Calculated properties

Compound & Case & Method & Remark & Segregation energy from the film's middle (negative if favorable) [eV per Sn] \\
\hline
Pca2_1 ZrO2 (100) slab in vacuum (6 cation layers) & P ∥ c, bare 1×2 surface cell (51 Å²), 1 Sn_Zr in the outermost cation layer & LDA on r²SCAN+rVV10 geometries & the same calculation in r2SCAN+rVV10 missed its lab check; the doped film is only metastable; the doped film is only metastable with the dopants in the middle & -0.368 \\